Simulation summary

a Ru4Sc11(111) slab in Fm-3m was studied in DFT-r2SCAN, where its surface energy equals 1.43 J/m².
an Al5As3Se3(33-1) slab in Cm was studied in DFT-r2SCAN, where its surface energy equals 0.70 J/m².